First-principles data

At the r2SCAN+rVV10 level, Cs2DyTmSe4 (P2/m, monoclinic) shows a mean Bader basin volume (Cs) of 36.3 Å³, a mean Bader basin volume (Dy) of 16.6 Å³, a mean Bader basin volume (Tm) of 15.5 Å³ and a mean Bader basin volume (Se) of 36.5 Å³. According to r2SCAN, Sr2Pd3SnAs4 (P-4m2, tetragonal) has a states at the Fermi level of 0.35 per eV per atom. According to r2SCAN+U, Ba4SrMn2O9 (P321, trigonal) has an electron mass (in the ab plane) of 24 m_e and an electron mass (along c) of 18 m_e. According to HSE06, Ca3C3Cl2 (Cmcm, orthorhombic) has a calculated band gap of 2.00 eV. At the r2SCAN+rVV10 level, Rb2CdThSe4 (P2/m, monoclinic) shows a mean Bader basin volume (Rb) of 28.4 Å³, a mean Bader basin volume (Cd) of 19.3 Å³, a mean Bader basin volume (Th) of 22.1 Å³ and a mean Bader basin volume (Se) of 37.3 Å³. According to r2SCAN, CaLaGaO4 (Pnma, orthorhombic) has a shear modulus of 45.1 GPa, a Young's modulus of 120 GPa, a Poisson ratio of 0.33, a density of 4.80 g/cm³, a hydrostatic bulk modulus of 114 GPa and a universal anisotropy index of 0.10. At the r2SCAN level, HoPtAl (Pnma, orthorhombic) shows a formation energy of -1.27 eV/atom. At the r2SCAN level, Sc4NiAl3 (P4/mmm) shows a mean Bader charge (Sc) of 1.35 e, a mean Bader charge (Ni) of -1.66 e and a mean Bader charge (Al) of -1.24 e.